Calculated properties

r2SCAN+rVV10 gives Cl4CsI (space group No. 140) a total magnetic moment per atom of 0.00 μB per atom. r2SCAN+U predicts that CoMnO3 (space group No. 65) has a total magnetic moment per atom of 0.00 μB per atom. Experimentally, CoMnO3 (ilmenite, R-3) has a saturation moment per atom of 0.144 μB (extrapolated to 0 K and infinite field).